{"formula": "SiF2I2 on Si-terminated C54-TiSi2(111)", "xc": "rev-vdW-DF2", "adsorption-induced change in zero-point energy [eV]": 0.02, "q_ads (Bader) [e]": -0.03, "ΔWF on adsorption, 1.36 nm² per adsorbate [eV]": 0.08, "highest adsorbate normal-mode frequency (harmonic approximation) [cm-1]": 912}
{"formula": "HCHO adsorbate on a Ni/Si-terminated NiSi(010) slab (bulk axes b < a < c)", "xc": "rev-vdW-DF2", "adsorption-induced change in zero-point energy [eV]": 0.11, "q_ads (Bader) [e]": -1.40, "ΔWF on adsorption, 1.16 nm² per adsorbate [eV]": -0.08, "highest adsorbate normal-mode frequency (harmonic approximation) [cm-1]": 2972}
{"formula": "PhEt adsorbed on Ru(0001)", "case": "PhEt: ethylbenzene", "xc": "rev-vdW-DF2", "adsorption-induced change in zero-point energy [eV]": -0.08, "q_ads (Bader) [e]": -0.36, "ΔWF on adsorption, 1.02 nm² per adsorbate [eV]": -1.18, "highest adsorbate normal-mode frequency (harmonic approximation) [cm-1]": 3059}
{"formula": "MoO2Cl adsorbed on Mo(111)", "xc": "rev-vdW-DF2", "adsorption-induced change in zero-point energy [eV]": 0.03, "q_ads (Bader) [e]": -1.85, "ΔWF on adsorption, 1.2 nm² per adsorbate [eV]": 0.34, "highest adsorbate normal-mode frequency (harmonic approximation) [cm-1]": 545}
{"formula": "HCOOH on Rh(111)", "xc": "rev-vdW-DF2", "remark": "some starts fell apart, so it may be short-lived", "adsorption-induced change in zero-point energy [eV]": 0.01, "q_ads (Bader) [e]": -0.02, "ΔWF on adsorption, 1.01 nm² per adsorbate [eV]": -0.65, "highest adsorbate normal-mode frequency (harmonic approximation) [cm-1]": 3004}
{"formula": "adsorbed MoO2I on silicon-terminated MoSi2(10-11) (hexagonal polymorph)", "xc": "rev-vdW-DF2", "adsorption-induced change in zero-point energy [eV]": 0.04, "q_ads (Bader) [e]": -1.77, "ΔWF on adsorption, 1.07 nm² per adsorbate [eV]": 0.04, "highest adsorbate normal-mode frequency (harmonic approximation) [cm-1]": 620}
{"formula": "AlCl3 adsorbed on Ir(111)", "xc": "rev-vdW-DF2", "adsorption-induced change in zero-point energy [eV]": 0.02, "q_ads (Bader) [e]": 0.28, "ΔWF on adsorption, 1.03 nm² per adsorbate [eV]": 0.26, "highest adsorbate normal-mode frequency (harmonic approximation) [cm-1]": 525}